Computed values

## cubic NaScS$_{2}$ (space group Fd$\bar{3}$m)
r2SCAN results
theoretical density: 2.76 g/cc
energy above the lowest-energy combination of other phases: 14 meV per atom
cohesion energy: 4.76 eV per atom

## EuOs4B4 (space group P42/nmc)
PBE results
E$_{form}$: -0.16 eV per atom

## tetragonal Cs$_{3}$Ca$_{2}$H$_{7}$ (space group I4/mmm)
PBE results
cell volume per atom: 22.1 Å^3/atom

## cubic Ba$_{2}$CrNpO$_{6}$ (space group Fm$\bar{3}$m)
r2SCAN+U results
site magnetic moment (max.): 2.45 μ_B
net magnetization: 0.08 T
ferromagnetic stabilization energy relative to the lowest competing magnetic order: -26 meV per magnetic atom

## ZrNiGa (space group P-62m)
r2SCAN results
incompressibility: 154 GPa

## orthorhombic TlBiO$_{2}$ (space group Pmma)
r2SCAN+rVV10 results
calculated direct gap E$_{g}$^dir: 1.28 eV

## hexagonal Sc$_{3}$Zr$_{3}$FeSb$_{2}$ (space group P$\bar{6}$2m)
PBEsol results
total magnetic moment per atom: 0.00 μB/atom

## orthorhombic PbFe$_{2}$F$_{6}$ (space group Fddd)
PBE+U results
cell volume per atom: 15.8 Å^3/atom

## orthorhombic MgAg$_{2}$Sn (space group Pmmn)
PBE results
calculated bandgap: 0.00 eV

## cubic NaBeAs (space group F$\bar{4}$3m)
HSEsol results
E$_{form}$: -0.17 eV per atom

## HgIBr (space group P213)
r2SCAN+rVV10 results
theoretical density: 5.93 g/cc
energy above the lowest-energy combination of other phases: 55 meV per atom
cohesion energy: 1.61 eV per atom

## NaCl-type lithium hydride
PBE results
shear modulus G: 42.7 GPa
tensile modulus: 92 GPa
measured: shear modulus 35 GPa (polycrystal, 298 K, 7Li isotope, ultrasound), Young's modulus 79.3 GPa (polycrystal, 298 K, 7Li isotope, Voigt average of single-crystal constants, ultrasound)

## double perovskite Ca$_{2}$CrOsO$_{6}$
PBE results
total magnetic moment per atom: 0.00 μB/atom

## cubic Ti$_{3}$Ru (space group Pm$\bar{3}$n)
PBE results
cell volume per atom: 15.8 Å^3/atom

## CuAu-I-type MnIr
r2SCAN results
total magnetic moment per atom: 0.00 μB/atom

## Co2TiO4 (space group Imma)
r2SCAN+U+rVV10 results
theoretical density: 5.07 g/cc
energy above the lowest-energy combination of other phases: 15 meV per atom
measured: Co2TiO4 (cubic, Fd-3m): density 5.1 g/cm³ (298 K)